Within PBE, the copper titanium tin oxide Cu2TiSnO6 (R3) (remark: doubtful: it includes the strain energy of another functional's geometry) is found to have a formation energy of -1.44 eV/atom.
Within MACE-MPA-0 (machine-learned potential), ordered Ga0.5Al0.5N (P-6m2) is found to have a formation energy of -0.78 eV/atom.
the hafnium platinum sulfide HfPtS4 (P2/m) was studied in PBE+D3(BJ), where its formation energy equals -0.99 eV/atom.
Within PBEsol, InBSb2 (P3m1) is found to have a formation energy of 0.45 eV/atom.
Within r2SCAN, the lead zirconium titanium oxide Pb2ZrTiO6 (I4mm) is found to have a formation energy of -2.66 eV/atom.
Within r2SCAN, In2PSb (P3m1) is found to have a formation energy of -0.25 eV/atom.
Within PBEsol, NiCu5 intermetallic (P-3m1) is found to have a formation energy of 0.00 eV/atom.
Pb3ZrTi2O9 (P4/mmm) was studied in MACE-MPA-0 (machine-learned potential), where its formation energy equals -2.45 eV/atom.